Ag4NaBr5 in I4/mmm (biaxially strained by -0.8% in the (001) plane) was studied in r2SCAN meta-GGA, where its mean atomic volume equals 24 Å³/atom.
Zn2Ag3Ca in P6/mmm was studied in DFT (PBEsol), where its mean atomic volume equals 19 Å³/atom.
BaOsO3 in Pm-3m (at 4 GPa) was studied in BEEF-vdW, where its mean atomic volume equals 13 Å³/atom.
Al4P3As in R-3m was studied in DFT-LDA (remark: without LO-TO splitting), where its ω_max(Γ) equals 356 1/cm.
Within r2SCAN meta-GGA, Bi3Mn6SeS2 in C2/m is found to have a formation energy from the elements of -0.4 eV/atom.
Mg2CdZn2Te5 in R3m was studied in r2SCAN meta-GGA, where its orientationally averaged effective hole mass (harmonic average) equals 0.372 mₑ.
Within PBE0, lithium tetraselenophosphate (Li3PSe4) in I-42m is found to have a mean atomic volume of 23 Å³/atom.
Within r2SCAN meta-GGA, InScS2 in P6_3/mmc (biaxially strained by -3% in the (0001) plane) is found to have a strain energy of 15.02 meV atom⁻¹ and an average in-plane stress (tensile positive) of -3.736 GPa.
Within r2SCAN meta-GGA, BaSi2 in P4332 (+1% biaxial strain in the (111) plane) is found to have a strain energy of 2.116 meV atom⁻¹ and an average in-plane stress (tensile positive) of 1.296 GPa.
Hg2Cd3S4Te in Imm2 (at p = 1 GPa) was studied in N12 (remark: without LO-TO splitting), where its ω_max(Γ) equals 276 1/cm.
Within r2SCAN meta-GGA, SnSiC in P-3m1 (remark: without LO-TO splitting) is found to have an ω_max(Γ) of 813 1/cm.
Ga3AgBa in I4mm (under biaxial strain of +2.4% in the (001) plane, other dimensions fixed) was studied in r2SCAN meta-GGA, where its DOS within ~0.2 eV of EF equals 0.417 states/eV per atom, its strain energy equals 9.256 meV atom⁻¹ and its average in-plane stress (tensile positive) equals 2.526 GPa.
Zn4SnTe5 in R-3m was studied in DFT (PBEsol), where its DOS within ~0.2 eV of EF equals 0.264 states/eV per atom.
Y2Ir2Ag in Immm was studied in r2SCAN meta-GGA, where its electron-phonon coupling parameter equals 0.435 and its electron mean free path λ (300 K) equals 6.708 nm.
Within vdW-DF-cx, PtS2Cl2 in C2/m (+2.4% uniaxial strain parallel to [010]) is found to have a mean atomic volume of 21 Å³/atom.
Ti2AlC in R-3m (-1.5% biaxial strain in the (11-20) plane) was studied in HISS, where its softest optical mode frequency at q = 0 (negative if unstable) equals 200.2 1/cm.
Hg3Se2Te in C222 was studied in PET-OMAD-S+D3(BJ) (machine-learned potential), where its formation energy from the elements equals -0.1 eV/atom.
Within MS-PBEl, InCdMoF6 in P312 is found to have a largest on-site spin moment of 2.594 μB.
Within r2SCAN+D3(BJ), RhIr2P3I5Cl in Cm is found to have a density of 6.957 g/cm3, a mean nearest-neighbour distance of 2.449 angstrom, a unit-cell edge length a of 6.392 angstrom, a length of lattice vector b of 11.06 angstrom, a cell parameter along the c axis of 8.438 angstrom and a β (conventional cell) of 90.12 degrees.
Within SevenNet-0 (machine-learned potential), K2Rb3CsAs2 in P3m1 (+1% uniaxial strain parallel to [0001]) is found to have a mean atomic volume of 44 Å³/atom.
CoW3 in Pm-3n (in the unit cell of V3Co) was studied in DFT (PBEsol), where its DOS within ~0.2 eV of EF equals 1.176 states/eV per atom and its spin polarization ratio near the Fermi energy equals -1.61 %.
Cu2Ge4Sb5As in Cm was studied in optB88-vdW (remark: doubtful: it includes the strain energy of another functional's geometry), where its formation energy from the elements equals 0.1 eV/atom.
Cu2Ru2YC in P4/mmm was studied in BLYP, where its calculated E_gap equals 0.0 eV.
Ba2K2AsP in P-4m2 was studied in DFT (PBEsol) (remark: doubtful), where its total (electronic + ionic) dielectric constant equals 11.